r2SCAN predicts that the (110) surface of SnHfO4 in I41md (9.7 Å film) has an average distance from each atom to its closest neighbor of 2.008 Å, a film thickness t from the outermost nuclear positions of 9.211 Å and a minimum interatomic distance of 1.961 Å.
PBEsol gives a (001) slab of C54-TiSi2 (4.3 Å film) an average distance from each atom to its closest neighbor of 2.471 Å, a film thickness t from the outermost nuclear positions of 2.207 Å and a minimum interatomic distance of 2.442 Å.
PBEsol gives a (11-20) slab of Ge3C in P3m1, no. 156 (5.4 Å film) an average distance from each atom to its closest neighbor of 2.113 Å, a film thickness t from the outermost nuclear positions of 4.883 Å and a minimum interatomic distance of 1.529 Å.
r2SCAN gives a (001) slab of MgTiO3 in C2/m, no. 12 (19.1 Å film) an average distance from each atom to its closest neighbor of 1.902 Å, a film thickness t from the outermost nuclear positions of 16.93 Å and a minimum interatomic distance of 1.753 Å.